First-principles data

compound & symmetry & case & theory & result \\
\hline
GaAlN2 & C2/m & on the lattice of ScAlN2 & r2SCAN meta-GGA & calculated band gap Eg 1.54 eV \\
ordered Hf0.5Ti0.5N & P4/mmm, tetragonal & - & PW91 & mean atomic volume 10.8 Å³ per atom \\
Mn2ScSb2 & P-3m1, trigonal & (0001) biaxial strain, ε = -1.2% & DFT (PBEsol) & calculated band gap Eg 0.00 eV \\
LiNbSe3 & P4mm & - & MACE-MPA-0 (machine-learned potential) & lowest zone-centre optic mode frequency (negative when imaginary) 47.42 cm^-1 \\